{"formula": "C dangling bond (backed by three Si, a C adatom over a second-layer C) with added Cl near the interface of SiO2 on the polar faces of 4H-SiC", "case": "0.4 Å into the amorphous SiO2 from interface 1, the Si face, (0001), of 4H-SiC against SiO2", "xc": "TASK", "remark": "one site in one model; one charge is only metastable; a lower structure may be missing; a nearby site is lower; a lower state of another sort isn't counted; the same calculation in HSE06 missed its lab check", "ε(+1/0) − E_VBM, 4H-SiC [eV]": -0.15}